First-principles data

r2SCAN+D4 predicts that the (001) surface plane of Li4OBr2 (space group I4/mmm) has a VBM depth below vacuum of 6.24 eV.
r2SCAN gives the (10-14) surface of LuGa(BO3)2 (space group R-3) a VBM depth below vacuum of 7.04 eV.
r2SCAN+rVV10 predicts that the (110) surface of Tl3GeTe3 (space group P-1) has a VBM depth below vacuum of 4.62 eV.
r2SCAN+rVV10 gives the (001) surface plane of Cd3Te2Se (space group I-4m2) a VBM depth below vacuum of 5.48 eV.